{"compound": "HgCdS2", "space_group": "Cm", "method": "PBEsol", "lowest q = 0 optical phonon frequency ν_opt (minus sign if imaginary) [cm^-1]": 25.01}
{"compound": "Al1 Ga2 Sb3", "space_group": "P3m1", "method": "MACE-MPA-0 (machine-learned potential)", "lowest q = 0 optical phonon frequency ν_opt (minus sign if imaginary) [cm^-1]": 29.79}
{"compound": "B1 indium phosphide", "system": "-2.25% uniaxial strain along [111], other dimensions held", "method": "HSE06", "lowest q = 0 optical phonon frequency ν_opt (minus sign if imaginary) [cm^-1]": 164.8}
{"compound": "Hf1 N2 Sc1", "space_group": "R-3m", "method": "r2SCAN", "lowest q = 0 optical phonon frequency ν_opt (minus sign if imaginary) [cm^-1]": 182.7, "phonon contribution to the basal-plane electrical resistivity at 300 K [μΩ-cm]": 10.86, "phonon-limited electrical resistivity ρc at 300 K [μΩ-cm]": 10.89, "λe-ph": 0.437, "electron mean free path at 300 K [nm]": 9.836}
{"compound": "As1 In3 P2", "space_group": "C222", "method": "GFN1-xTB (tight binding)", "lowest q = 0 optical phonon frequency ν_opt (minus sign if imaginary) [cm^-1]": 39.06}
{"compound": "Pt6 Ta1 V1", "space_group": "Cmmm", "method": "r2SCAN", "lowest q = 0 optical phonon frequency ν_opt (minus sign if imaginary) [cm^-1]": 58.44}
{"compound": "Ni1 Ru2 Y3", "space_group": "P4/mmm", "system": "+1% biaxial strain in the (110) plane", "method": "SevenNet-0 (machine-learned potential)", "lowest q = 0 optical phonon frequency ν_opt (minus sign if imaginary) [cm^-1]": 55.18}
{"compound": "In3 Rh2", "space_group": "P-3m1", "system": "at 16 GPa", "method": "PET-OMat-S (machine-learned potential)", "lowest q = 0 optical phonon frequency ν_opt (minus sign if imaginary) [cm^-1]": 119.4}